Calculated properties

Within DFT-r2SCAN, Ga₂RhSc (Cmcm) is found to have a states at the Fermi level per eV per atom of its element (Sc 3d) of 0.85, a states at the Fermi level per eV per atom of its element (Rh 4d) of 0.49, a states at the Fermi level per eV per atom of its element (Ga 4s) of 0.037 and a states at the Fermi level per eV per atom of its element (Ga 4p) of 0.38.
Within DFT-r2SCAN, ScAuGa (P-62m) is found to have an electrons per atom (filled shells, Ga 4p) of 2.6 and a band centre from the Fermi level (filled shells, Ga 4p) of -3.20 eV.
ScTe₂Tl (R3̄m) was studied in r2SCAN+rVV10, where its elastic constant (C11) equals 70.3 GPa, its elastic constant (C12) equals 19.8 GPa, its elastic constant (C13) equals 26.9 GPa, its elastic constant (C33) equals 65.6 GPa, its elastic constant (C44) equals 30.9 GPa and its elastic constant (C14) equals 12.7 GPa.
Ta₄Zr₃ (I4/mmm) was studied in DFT-r2SCAN, where its nearest neighbours (Ta–Ta) equals 2.78 Å and its nearest neighbours (Zr–Ta) equals 3.02 Å.
Within DFT-r2SCAN, LaAuGe (P-6m2) is found to have an absorption of a small sphere in water (400 to 700 nm) of 16 μm²/μm³ and an absorption of a small sphere in water (700 to 1350 nm) of 6.4 μm²/μm³.
B₄CrMg (I4̄m2) was studied in DFT-r2SCAN, where its electrons per atom (filled shells, Cr 3d) equals 5.1, its band centre from the Fermi level (filled shells, Cr 3d) equals -2.53 eV, its electrons per atom (filled shells, B 2p) equals 2.7 and its band centre from the Fermi level (filled shells, B 2p) equals -4.98 eV.
GaHf₅Mn₄ (P4/mmm) was studied in DFT-r2SCAN, where its net magnetic moment equals 0.0 μB/atom.
Within r2SCAN+U, AlF₆NaV (P3̄1c) is found to have a nearest neighbours (Al–F) of 1.81 Å, a nearest neighbours (V–F) of 2.09 Å and a nearest neighbours (Na–F) of 2.32 Å.